Simulation summary

According to r2SCAN with half a core hole, an O atom (neighbours Ga at 2.05 Å (which has 5 O), In at 2.16 Å (5 O), In at 2.21 Å (4 O), In at 2.23 Å (5 O); 2.44 Å from the defect) at an O vacancy (charge 0; the missing O was bonded to 2 In and 1 Ga; nearest metals In at 2.4 Å, In at 2.5 Å, Ga at 3.1 Å, Ga at 3.4 Å and In at 3.5 Å) in low-density amorphous InGaZnO₄ (5.24 g/cm³) (convolved with a 1 eV broadening function, energies calibrated on the observed peak of ZnO) (remark: such values missed their lab check; a learned potential made the glass) has an oxygen K-edge photoabsorption onset (defined by σ reaching 0.25 Mb) of 531.63 eV, a center of gravity of the O K-edge absorption from 528 to 548 eV of 538.43 eV, an oxygen K-edge absorption peak energy (1st of 4 peaks) of 533.6 eV, an absorption peak position E_peak at the O K edge (peak 2 of 4) of 537.0 eV, an O K-edge photoabsorption peak location (no. 3 of 4) of 542.1 eV and an energy position of peak 4 of 4 in the O K-edge X-ray absorption near-edge structure of 546.0 eV.